Computed values

Ir on Zr's site in amorphous Zr41Si11N48, mean over sites | PBEsol on r2SCAN geometries (remark: not checked against measurements; a learned potential made the glass; some hops don't start from their lowest state; only 1 site gave a value; sites were chosen for an easy hop of the host's atom) | binding energy to a neighboring Zr vacancy (positive = attractive): -1.17 eV | Ea(vacancy hop) − Ea(Zr self-hop), from barrier difference minus vacancy binding: -1.38 eV
sodium in place of an zirconium atom in amorphous ZrB2, averaged over sites | PBEsol on r2SCAN geometries (remark: not checked against measurements; a learned potential made the glass; sites were chosen for an easy hop of the host's atom) | binding energy to a neighboring Zr vacancy (positive = attractive): 0.17 eV | activation barrier for a jump into an adjacent vacant Zr site: 0.48 eV | Ea(vacancy hop) − Ea(Zr self-hop), from barrier difference minus vacancy binding: -1.31 eV
germanium in place of an zirconium atom in amorphous Zr41Si11N48, averaged over sites | PBEsol on r2SCAN geometries (remark: not checked against measurements; a learned potential made the glass; some hops differ from the host atom's; sites were chosen for an easy hop of the host's atom) | binding energy to a neighboring Zr vacancy (positive = attractive): 0.39 eV
phosphorus in place of an zirconium atom in amorphous Zr41Si11N48, averaged over sites | RPBE on r2SCAN geometries (remark: not checked against measurements; a learned potential made the glass; some hops differ from the host atom's; some hops don't start from their lowest state; sites were chosen for an easy hop of the host's atom) | binding energy to a neighboring Zr vacancy (positive = attractive): 0.12 eV | Ea(vacancy hop) − Ea(Zr self-hop), from barrier difference minus vacancy binding: -1.03 eV